{"formula": "zircon (ZrSiO4)", "case": "N atom occupying an O lattice site adjacent to a F atom occupying an O lattice site (N_O–F_O), charge -1, spin 1/2, about Cs symmetry, nucleus: O with 1 Si at 1.62 Å and 2 Zr at 2.14 to 2.27 Å, 2.27 Å from the atom with the most spin", "xc": "DFT-HSE06", "remark": "this charge is never the stable one", "smallest-magnitude principal value of the ¹⁷O hyperfine tensor [MHz]": 0.00, "¹⁷O HFC principal value A_ii (second largest in magnitude) [MHz]": 2.15, "largest-magnitude principal value of the ¹⁷O hyperfine tensor [MHz]": 2.31, "core spin-polarisation contribution to A_iso(¹⁷O) [MHz]": 0.01}
{"formula": "alpha-aluminum oxide", "case": "Si atom occupying an Al lattice site adjacent to a Mg atom occupying an Al lattice site (Si_Al–Mg_Al), charge +1, spin 1/2, about C1 symmetry, nucleus: O with 3 Al at 1.87 to 2.05 Å and 1 Mg at 2.33 Å, with the most spin", "xc": "DFT-HSE06", "smallest-magnitude principal value of the ¹⁷O hyperfine tensor [MHz]": 60.1, "¹⁷O HFC principal value A_ii (second largest in magnitude) [MHz]": 60.4, "largest-magnitude principal value of the ¹⁷O hyperfine tensor [MHz]": -270, "core spin-polarisation contribution to A_iso(¹⁷O) [MHz]": 92.5}
{"formula": "monoclinic HfO2", "sg": "P21/c", "case": "Sc on Hf's site next to Sn on Hf's site, charge 0, spin 1/2, about C1 symmetry, nucleus: O with 3 Hf at 2.04 to 2.19 Å, 2.69 Å from the atom with the most spin", "xc": "DFT-HSE06", "smallest-magnitude principal value of the ¹⁷O hyperfine tensor [MHz]": -1.10, "¹⁷O HFC principal value A_ii (second largest in magnitude) [MHz]": -1.55, "largest-magnitude principal value of the ¹⁷O hyperfine tensor [MHz]": -31.8, "core spin-polarisation contribution to A_iso(¹⁷O) [MHz]": 8.51}
{"formula": "ordered Hf0.5Zr0.5O2", "sg": "Pc", "case": "Sc atom occupying a Hf lattice site adjacent to a C atom occupying an O lattice site (Sc_Hf–C_O), polar orthorhombic phase, Hf and Zr in alternate (001) planes, charge +2, spin 1/2, on the O site with 1 Hf and 2 Zr at a mean 2.11 Å, about C1 symmetry, nucleus: O with 1 C at 1.41 Å, 2 Zr at 2.19 to 2.35 Å and 1 Hf at 2.25 Å, 1.41 Å from the atom with the most spin", "xc": "DFT-HSE06", "smallest-magnitude principal value of the ¹⁷O hyperfine tensor [MHz]": 3.29, "¹⁷O HFC principal value A_ii (second largest in magnitude) [MHz]": 4.80, "largest-magnitude principal value of the ¹⁷O hyperfine tensor [MHz]": -29.2, "core spin-polarisation contribution to A_iso(¹⁷O) [MHz]": 7.35}
{"formula": "magnesia", "case": "Zr atom occupying a Mg lattice site (Zr_Mg), charge 0, spin 1, about D4h symmetry, nucleus: O with 6 Mg at 2.09 to 2.11 Å, 4.71 Å from the atom with the most spin, mean of 8 alike", "xc": "DFT-HSE06", "smallest-magnitude principal value of the ¹⁷O hyperfine tensor [MHz]": -0.47, "¹⁷O HFC principal value A_ii (second largest in magnitude) [MHz]": -0.49, "largest-magnitude principal value of the ¹⁷O hyperfine tensor [MHz]": -0.88, "core spin-polarisation contribution to A_iso(¹⁷O) [MHz]": 0.03}
{"formula": "m-zirconium dioxide", "case": "F in an interstitial position adjacent to a Ge atom occupying a Zr lattice site (F_i–Ge_Zr), charge 0, spin 1/2, about C1 symmetry, nucleus: O with 3 Zr at 2.06 to 2.14 Å, 2.49 Å from the atom with the most spin", "xc": "DFT-HSE06", "remark": "a lower, rearranged state exists", "smallest-magnitude principal value of the ¹⁷O hyperfine tensor [MHz]": -0.62, "¹⁷O HFC principal value A_ii (second largest in magnitude) [MHz]": -0.78, "largest-magnitude principal value of the ¹⁷O hyperfine tensor [MHz]": -19.2, "core spin-polarisation contribution to A_iso(¹⁷O) [MHz]": 4.95}
{"formula": "zinc(II) oxide", "case": "Mg atom occupying a Zn lattice site adjacent to a Cu atom occupying a Zn lattice site (Mg_Zn–Cu_Zn), charge +1, spin 1, about C1 symmetry, nucleus: O with 1 Cu at 1.89 Å and 3 Zn at 2.03 to 2.04 Å, 1.89 Å from the atom with the most spin", "xc": "DFT-HSE06", "smallest-magnitude principal value of the ¹⁷O hyperfine tensor [MHz]": -2.74, "¹⁷O HFC principal value A_ii (second largest in magnitude) [MHz]": -8.35, "largest-magnitude principal value of the ¹⁷O hyperfine tensor [MHz]": -67.1, "core spin-polarisation contribution to A_iso(¹⁷O) [MHz]": 19.5}
{"formula": "cubic yttria", "case": "Si atom occupying an Y lattice site adjacent to a Ca atom occupying an Y lattice site (Si_Y–Ca_Y), charge -1, spin 1/2, on the Y site with 6 O at a mean 2.28 Å and the Y site with 6 O at a mean 2.28 Å, about C1 symmetry, nucleus: O with 4 Y at 2.23 to 2.30 Å, 4.25 Å from the atom with the most spin", "xc": "DFT-HSE06", "remark": "this charge is never the stable one", "smallest-magnitude principal value of the ¹⁷O hyperfine tensor [MHz]": -13.7, "¹⁷O HFC principal value A_ii (second largest in magnitude) [MHz]": -14.5, "largest-magnitude principal value of the ¹⁷O hyperfine tensor [MHz]": -25.1, "core spin-polarisation contribution to A_iso(¹⁷O) [MHz]": 2.19}
{"formula": "alpha-quartz silicon dioxide", "case": "Li in an interstitial position adjacent to a Ge atom occupying a Si lattice site (Li_i–Ge_Si), charge 0, spin 1/2, about C1 symmetry, nucleus: O with 1 Si at 1.61 Å, 1 Li at 1.87 Å and 1 Ge at 1.88 Å, 1.88 Å from the atom with the most spin", "xc": "DFT-HSE06", "remark": "this charge is never the stable one", "smallest-magnitude principal value of the ¹⁷O hyperfine tensor [MHz]": -23.1, "¹⁷O HFC principal value A_ii (second largest in magnitude) [MHz]": -23.4, "largest-magnitude principal value of the ¹⁷O hyperfine tensor [MHz]": -29.3, "core spin-polarisation contribution to A_iso(¹⁷O) [MHz]": 0.72}
{"formula": "hexagonal lanthana", "case": "Mn atom occupying a La lattice site (Mn_La), charge +2, spin 1, about C3v symmetry, nucleus: O with 1 Mn at 1.68 Å and 3 La at 2.72 to 2.85 Å, 1.68 Å from the atom with the most spin, mean of 3 alike", "xc": "DFT-HSE06", "smallest-magnitude principal value of the ¹⁷O hyperfine tensor [MHz]": -0.29, "¹⁷O HFC principal value A_ii (second largest in magnitude) [MHz]": 12.7, "largest-magnitude principal value of the ¹⁷O hyperfine tensor [MHz]": -23.7, "core spin-polarisation contribution to A_iso(¹⁷O) [MHz]": 1.95}
{"formula": "c-indium(III) oxide", "case": "Zn atom occupying an In lattice site adjacent to an Al atom occupying an In lattice site (Zn_In–Al_In), charge 0, spin 1/2, on the In site with 6 O at a mean 2.18 Å and the In site with 6 O at a mean 2.19 Å, about C1 symmetry, nucleus: O with 1 Al at 1.99 Å and 2 In at 2.24 to 2.35 Å, with the most spin", "xc": "DFT-HSE06", "remark": "a lower, rearranged state exists", "smallest-magnitude principal value of the ¹⁷O hyperfine tensor [MHz]": 71.3, "¹⁷O HFC principal value A_ii (second largest in magnitude) [MHz]": 72.3, "largest-magnitude principal value of the ¹⁷O hyperfine tensor [MHz]": -291, "core spin-polarisation contribution to A_iso(¹⁷O) [MHz]": 105}
{"formula": "alpha-quartz germania", "case": "Y atom occupying a Ge lattice site adjacent to an Al atom occupying a Ge lattice site (Y_Ge–Al_Ge), charge -1, spin 1/2, about C1 symmetry, nucleus: O with 1 Al at 1.81 Å and 1 Y at 2.22 Å, with the most spin", "xc": "DFT-HSE06", "smallest-magnitude principal value of the ¹⁷O hyperfine tensor [MHz]": 90.2, "¹⁷O HFC principal value A_ii (second largest in magnitude) [MHz]": 91.4, "largest-magnitude principal value of the ¹⁷O hyperfine tensor [MHz]": -297, "core spin-polarisation contribution to A_iso(¹⁷O) [MHz]": 108}
{"formula": "tetragonal STO", "sg": "I4/mcm", "case": "H in an interstitial position adjacent to an Al atom occupying a Ti lattice site (H_i–Al_Ti), charge +1, spin 1/2, about C1 symmetry, nucleus: O with 1 Al at 1.89 Å, 1 Ti at 2.17 Å and 2 Sr at 2.67 to 2.81 Å, with the most spin", "xc": "DFT-HSE06", "remark": "some of the distortion may be the host's own", "smallest-magnitude principal value of the ¹⁷O hyperfine tensor [MHz]": 34.0, "¹⁷O HFC principal value A_ii (second largest in magnitude) [MHz]": 34.6, "largest-magnitude principal value of the ¹⁷O hyperfine tensor [MHz]": -210, "core spin-polarisation contribution to A_iso(¹⁷O) [MHz]": 69.9}
{"formula": "β-Ga2O3", "sg": "C2/m", "case": "In on Ga's site next to a vacancy of Ga, charge -1, spin 1, on the Ga site with 4 O at a mean 1.84 Å and the Ga site with 6 O at a mean 2.00 Å, about Cs symmetry, nucleus: O with 4 Ga at 1.87 to 2.09 Å, 2.74 Å from the atom with the most spin, mean of 2 alike", "xc": "DFT-HSE06", "smallest-magnitude principal value of the ¹⁷O hyperfine tensor [MHz]": 0.09, "¹⁷O HFC principal value A_ii (second largest in magnitude) [MHz]": 0.10, "largest-magnitude principal value of the ¹⁷O hyperfine tensor [MHz]": -6.95, "core spin-polarisation contribution to A_iso(¹⁷O) [MHz]": 1.82}
{"formula": "IGZO", "sg": "P2/m", "case": "Co atom occupying a Ga lattice site (Co_Ga), Ga and Zn ordered in rows, charge -1, spin 3/2, about Cs symmetry, nucleus: O with 1 Ga at 1.85 Å, 2 Zn at 1.96 Å and 1 Co at 2.26 Å, 2.26 Å from the atom with the most spin", "xc": "DFT-HSE06", "smallest-magnitude principal value of the ¹⁷O hyperfine tensor [MHz]": -6.20, "¹⁷O HFC principal value A_ii (second largest in magnitude) [MHz]": -6.22, "largest-magnitude principal value of the ¹⁷O hyperfine tensor [MHz]": -13.9, "core spin-polarisation contribution to A_iso(¹⁷O) [MHz]": 1.39}
{"formula": "rutile TiO2", "sg": "P42/mnm", "case": "Cr on Ti's site, charge +1, spin 1/2, about C1 symmetry, nucleus: O with 1 Cr at 1.90 Å and 2 Ti at 1.92 to 2.07 Å, 1.9 Å from the atom with the most spin", "xc": "DFT-HSE06", "smallest-magnitude principal value of the ¹⁷O hyperfine tensor [MHz]": 5.93, "¹⁷O HFC principal value A_ii (second largest in magnitude) [MHz]": -8.00, "largest-magnitude principal value of the ¹⁷O hyperfine tensor [MHz]": 12.8, "core spin-polarisation contribution to A_iso(¹⁷O) [MHz]": -1.21}